S on Te's site in free-standing monolayer 2H-MoTe2 by rev-vdW-DF2 (remark: not checked against measurements) → formation energy when neutral (from α-S and solid Te) -0.98 eV
clean Co(0001) surface, reaction Ru(tmm)(CO)3 → C7H5O3Ru* + H* (by C-H scission; Ru(tmm)(CO)3 = tricarbonyl(trimethylenemethane)ruthenium) at a full inhibitor layer of acetic acid (bound by AcOH → C2H3O2* + ½ H2; 6.8 per nm²), less one molecule per cell,, 1.47 nm² cell, gas at 10 Pa by transition-state theory on r2SCAN+rVV10 (remark: not checked against measurements; an unconfirmed saddle; assumes that the H is carried off; the inhibitors move aside, over an unknown barrier; the top may be a constrained point on the way into the layer; with estimated vibrations) → base-10 logarithm of the per-site net rate in s⁻¹ at 150 °C, assuming no competing reactions -9.4, base-10 logarithm of the per-site net rate in s⁻¹ at 250 °C, assuming no competing reactions -7.9, base-10 logarithm of the per-site net rate in s⁻¹ at 350 °C, assuming no competing reactions -6.8